Calculated properties

compound	space group	functional	average nearest-neighbor distance at the 3-coordinate In site [Å]
InB5N4P2	Cm	rev-vdW-DF2	2.051
InB₇N₈	Cm	PBE+D3(BJ)	2.142
InBN₂	C2/m	rev-vdW-DF2	2.110
InB₂N₃	C2/m	rVV10	2.126